Simulation summary

Ti2Zr2BiSb [Cmcm] / HSEsol (remark: doubtful: the cell and its end members may not have kept one structure) / mixing enthalpy with respect to I4/mmm TiZrBi and I4/mmm TiZrSb: 3.718 meV/atom